[PBE+D3(BJ)] HfSnSSe3 (P3m1), neutral O interstitial, 24-atom cell: largest atomic shift in the host crystal = 1.226 Å
[GGA-PBE] Al5PAs3Sb (Imm2, orthorhombic), neutral Al interstitial, 30-atom supercell: largest atomic shift in the host crystal = 0.220 Å
[LDA] Sn6S3SeTe2 (P-1), neutral S interstitial, 24-atom cell: largest atomic shift in the host crystal = 0.891 Å
[GGA-PBE] NaSb3F10 (P63, hexagonal), neutral F monovacancy (site 2 of 4), 28-atom supercell: largest atomic shift in the host crystal = 0.229 Å
[GGA-PBE] AlSc2Y2N5 (Cm, monoclinic), neutral N monovacancy (next to 1 Al), 30-atom supercell: largest atomic shift in the host crystal = 0.103 Å
[GGA-PBE] Al3GaN2P2 (Pm, monoclinic), neutral Al monovacancy (site 3 of 3), 32-atom supercell: largest atomic shift in the host crystal = 0.451 Å
[r²SCAN] RuB2 (Pmmn), neutral C interstitial, 24-atom cell: largest atomic shift in the host crystal = 0.307 Å
[GGA-PBE] rhombohedral iron(III) fluoride (R-3c, rhombohedral), neutral Li interstitial, +1.5% biaxial strain in the (0001) plane, 32-atom supercell: largest atomic shift in the host crystal = 0.340 Å